{"compound": "a 6-layer stack of WS2 in AbA CaC AbA BcB AbA BcB stacking", "system": "sites lettered from the bottom, anions in capitals", "method": "LDA", "remark": "not checked against measurements", "site-averaged electrostatic potential difference φ_2 − φ_1 (layers indexed bottom to top) [mV]": 90.9, "site-averaged electrostatic potential difference φ_3 − φ_2 (layers indexed bottom to top) [mV]": -78.2, "site-averaged electrostatic potential difference φ_4 − φ_3 (layers indexed bottom to top) [mV]": -77.2, "site-averaged electrostatic potential difference φ_5 − φ_4 (layers indexed bottom to top) [mV]": 77.0, "site-averaged electrostatic potential difference φ_6 − φ_5 (layers indexed bottom to top) [mV]": -90.9}